Simulation summary

[r²SCAN+U] Ag₂FeAlO₄ (P3̄m1, No. 164): upper limit of the phonon spectrum = 782 cm^-1, average phonon frequency = 345 cm^-1, Debye temperature from the mean phonon frequency = 661 K, maximum phonon gap = 0 cm^-1, zero-point vibrational energy = 64.1 meV/atom, specific heat capacity at constant volume c_V (T = 298 K) = 0.426 kJ/(kg K)
[r²SCAN+rVV10] CsSm₂Ag₃Te₅ (Cmcm, No. 63): upper limit of the phonon spectrum = 158 cm^-1, frequency of the uppermost LO branch as q → 0 = 158 cm^-1, average phonon frequency = 89 cm^-1, Debye temperature from the mean phonon frequency = 171 K, maximum phonon gap = 0 cm^-1, zero-point vibrational energy = 16.6 meV/atom
[r2SCAN] TbCl₂F (C2/c, No. 15): upper limit of the phonon spectrum = 525 cm^-1, frequency of the uppermost LO branch as q → 0 = 525 cm^-1, average phonon frequency = 187 cm^-1, Debye temperature from the mean phonon frequency = 358 K, maximum phonon gap = 148 cm^-1, zero-point vibrational energy = 34.7 meV/atom
[r2SCAN] NaNd₂IrO₆ (P2₁/c, No. 14): upper limit of the phonon spectrum = 685 cm^-1, average phonon frequency = 319 cm^-1, Debye temperature from the mean phonon frequency = 612 K, maximum phonon gap = 40 cm^-1, zero-point vibrational energy = 59.3 meV/atom, specific heat capacity at constant volume c_V (T = 298 K) = 0.333 kJ/(kg K)
[r²SCAN+U] BaSrLaWO₆ (P1̄, No. 2): upper limit of the phonon spectrum = 768 cm^-1, average phonon frequency = 269 cm^-1, Debye temperature from the mean phonon frequency = 515 K, maximum phonon gap = 68 cm^-1, zero-point vibrational energy = 50.0 meV/atom, specific heat capacity at constant volume c_V (T = 298 K) = 0.327 kJ/(kg K)
[r2SCAN] perovskite CaNbO₃ (remark: may be too low, without LO-TO splitting): upper limit of the phonon spectrum = 682 cm^-1
[r2SCAN] NdBi₂O₄Cl (P4/mmm, No. 123): upper limit of the phonon spectrum = 564 cm^-1, average phonon frequency = 251 cm^-1, Debye temperature from the mean phonon frequency = 482 K, maximum phonon gap = 0 cm^-1, zero-point vibrational energy = 46.7 meV/atom, specific heat capacity at constant volume c_V (T = 298 K) = 0.259 kJ/(kg K)
[r2SCAN] calcium aluminum pentahydride (P2₁/c, No. 14): upper limit of the phonon spectrum = 1804 cm^-1, average phonon frequency = 822 cm^-1, Debye temperature from the mean phonon frequency = 1577 K, maximum phonon gap = 74 cm^-1, zero-point vibrational energy = 152.9 meV/atom, specific heat capacity at constant volume c_V (T = 298 K) = 1.03 kJ/(kg K)